DFT results

crystal, space group, case, functional, remark, quadrupole coupling eQVzz/h of ²⁷Al [MHz], field-gradient asymmetry η, net spin on the atom (in its Voronoi cell) [electrons], net s spin on the atom (in its PAW sphere) [electrons], net p spin on the atom (in its PAW sphere) [electrons]
wurtzite AlN, P63mc, "Ge on Al's site next to Si on Al's site, charge +1, spin 1/2, about Cs symmetry, nucleus: Al with 4 N at 1.88 to 1.90 Å, 3.13 Å from the atom with the most spin, mean of 2 alike", HSE06 hybrid DFT, this charge is never the stable one, -2.93, 0.75, 0.004, -0.001, -0.002